Simulation summary

* (101)-oriented α-cristobalite SiO₂ with a single-silanol surface concentration of 4.9 × 10¹⁴ cm⁻², surface O atom (bonded to Si, and to V of the adsorbate; 0.1 Å above the adsorbate-free surface's top heavy atom) beside the adsorbed product of the step O-H* + VOCl3 → O-VCl3(OH)*, adsorbed at a surface density of 0.61 × 10¹⁴ per cm²: r²SCAN on r²SCAN+rVV10 geometries (remark: the product may have lower forms) ground-state Bader charge of O -1.24 e, QTAIM charge of O in the presence of the core hole, including the hole's charge -0.79 e